revPBE gives the (100) surface of zirconium nickel silicide ZrNiSi2 [Pmn2_1, no. 31] (7.7 Å film) a N(E) within ~0.2 eV of EF of 0.339 states/eV per atom.

MACE-MPA-0 (machine-learned potential) gives a neutral As vacancy (site 1 of 5) in Al6PAs5 [P3m1, no. 156] (36-atom cell, from the pure elements) a formation enthalpy of 3.4 eV.